First-principles data

1. C [Fd-3m], O on C's site next to a vacancy of C, charge -2, spin 1, about Cs symmetry: r²SCAN on HSE06 geometries N↑ − N↓ summed over all C atoms 1.98 electrons, N↑ − N↓ summed over all O atoms 0.02 electrons
2. alpha-quartz silicon dioxide, C_O–P_Si, 0 charge state, S = 1/2, symmetry close to C1: HSE06 hybrid DFT N↑ − N↓ summed over all C atoms 0.79 electrons, N↑ − N↓ summed over all O atoms 0.13 electrons, N↑ − N↓ summed over all P atoms 0.06 electrons, N↑ − N↓ summed over all Si atoms 0.02 electrons
3. 4H-silicon carbide, F_C–N_C, 4H polytype, charge +1, spin 1/2, on the hexagonal site of C and the quasi-cubic site of C, about C1 symmetry: HSE06 hybrid DFT (remark: this charge is never the stable one) N↑ − N↓ summed over all C atoms 0.25 electrons, N↑ − N↓ summed over all F atoms 0.05 electrons, N↑ − N↓ summed over all N atoms 0.00 electrons, N↑ − N↓ summed over all Si atoms 0.69 electrons
4. diamond cubic silicon [Fd-3m], C_Si–V_Si, q = +1, S = 1/2, approximately C_3v symmetry: DD-PBE0 on HSE06 geometries (remark: sensitive to the k-mesh) N↑ − N↓ summed over all C atoms 0.45 electrons, N↑ − N↓ summed over all Si atoms 0.55 electrons
5. β-gallia [C2/m], C_O–H_i, q = 0, S = 1/2, 3-fold coordinated O site with a mean Ga–O distance of 1.91 Å, approximate Cs symmetry: DD-PBE0 on HSE06 geometries (remark: this charge is never the stable one) N↑ − N↓ summed over all C atoms 0.62 electrons, N↑ − N↓ summed over all Ga atoms 0.11 electrons, N↑ − N↓ summed over all H atoms 0.05 electrons, N↑ − N↓ summed over all O atoms 0.21 electrons
6. beta-silicon nitride [P63/m], C_N–Ge_Si, q = 0, S = 1/2, 3-fold coordinated N site with a mean Si–N distance of 1.73 Å, approximate Cs symmetry: DD-PBE0 on HSE06 geometries N↑ − N↓ summed over all C atoms 0.74 electrons, N↑ − N↓ summed over all Ge atoms 0.01 electrons, N↑ − N↓ summed over all N atoms 0.21 electrons, N↑ − N↓ summed over all Si atoms 0.04 electrons
7. m-hafnium dioxide, C_O–F_O, S = 1/2 center of charge +2 and roughly C1 symmetry, on one O site coordinated by 3 Hf at 2.08 Å on average and another by 3 Hf at 2.08 Å on average: HSE06 hybrid DFT N↑ − N↓ summed over all C atoms 0.73 electrons, N↑ − N↓ summed over all F atoms 0.01 electrons, N↑ − N↓ summed over all Hf atoms 0.07 electrons, N↑ − N↓ summed over all O atoms 0.19 electrons
8. monoclinic zirconium oxide, C_O, charge state -1, total spin 1/2, O site with CN = 4 (avg. O–Zr 2.21 Å), point group ≈ C1: DD-PBE0 on HSE06 geometries (remark: this charge is never the stable one) N↑ − N↓ summed over all C atoms 0.69 electrons, N↑ − N↓ summed over all O atoms 0.18 electrons, N↑ − N↓ summed over all Zr atoms 0.13 electrons
9. cubic magnesia [Fm-3m], C_O, spin-3/2 center with net charge +1 and approximately cubic (Oh) symmetry: r²SCAN on HSE06 geometries N↑ − N↓ summed over all C atoms 2.18 electrons, N↑ − N↓ summed over all Mg atoms 0.26 electrons, N↑ − N↓ summed over all O atoms 0.56 electrons